First-principles data

At the DFT (r2SCAN) level, LaSiAsO6 (P-6c2) shows a ΔH_f of -2.66 eV atom⁻¹.
At the DFT (r2SCAN) level, RuBe2 (P-62m) shows a ΔH_f of -0.43 eV atom⁻¹.
According to DFT (r2SCAN), NbGe2 (Pnma) has a ΔH_f of -0.25 eV atom⁻¹. When NbGe2 (hexagonal, P6222) is measured, the formation enthalpy is -87.1 kJ/mol (298 K, derived from disproportionation temperature and thermodynamic data).
According to DFT (r2SCAN), LiAgIn2Te4 (P2221) has a ΔH_f of -0.58 eV atom⁻¹.
According to rev-vdW-DF2, double perovskite Cs2InSbCl6 has a ΔH_f of -1.52 eV atom⁻¹.
At the DFT (r2SCAN) level, Sr2SnO4 (Pbam) shows a ΔH_f of -2.61 eV atom⁻¹.
At the DFT (r2SCAN) level, Ag2HgP8 (P21/c) shows a ΔH_f of -0.02 eV atom⁻¹.
At the optB88-vdW level, cubic perovskite RbBiO3 (Pm-3m) shows a ΔH_f of -1.26 eV atom⁻¹.